First-principles data

formula  space group  case  functional  remark  result  measured
NbHfC2  #227  -  PBE  -  density 10.35 g/cm³; mean distance to the nearest neighbour 2.268 Å; lattice constant a 9.118 Å  -
GaIn6Sb  #187  -  PBE  -  energy of formation 0.04 eV per atom  -
Rb2GeSnIBr5  #47  -  revPBE+D3(BJ)  doubtful: the gap is so narrow that the bands may be inverted  mean electron mass 0.06 electron masses  -
MoN  P63/mmc  +1.6% uniaxial strain along [0001]  r2SCAN  -  calculated band gap 0.00 eV  unstrained MoN (phase not stated): band gap 0 eV (a metal, no gap)
VTiSi4  #22  -  PBE  -  energy of formation -0.51 eV per atom  -
InAg  #12  +1.5% biaxial strain parallel to (001)  r²SCAN+SOC  -  calculated band gap 0.00 eV  -
Na2Ge2Cl3Br3  #115  -  PBEsol  -  calculated band gap 0.20 eV  -
SrMgGe  F-43m  on the lattice of CaMgGe  vdW-DF-cx  -  bulk modulus 55 GPa  -
In2CaP2  #194  -  PET-MAD-S 1.6 (machine-learned potential)  -  energy of formation -0.77 eV per atom  -
Al2BiLaO6  #132  -  SevenNet-l3i5+D3(BJ) (machine-learned potential)  -  energy of formation -2.80 eV per atom  -
GaIn3Se3S  #156  -1.5% biaxial strain parallel to (0001)  HSEsol  -  calculated smallest direct gap 1.401 eV  -
ordered W0.5Mo0.5S2  -  free-standing 2D crystal  PBEsol  -  electron affinity 4.17 eV  -
Ni2Co4MoTa  #38  +0.8% biaxial strain parallel to (010)  EAM (force field)  -  energy relative to the unstrained cell 0.900 meV/atom; mean in-plane stress, positive in tension 1.499 GPa  -
NbNaN2  #166  +1% biaxial strain parallel to (0001)  r2SCAN  doubtful  hole mass (harmonic mean over directions) 0.336 m_e  -
hexagonal tungsten carbide  -  -  LDA  -  density of states within about 0.2 eV of the Fermi level 0.147 states/eV per atom  -
CuMg3O4  #12  -  MACE-MPA-0 (machine-learned potential)  without LO-TO splitting  top optical phonon 511 cm⁻¹  -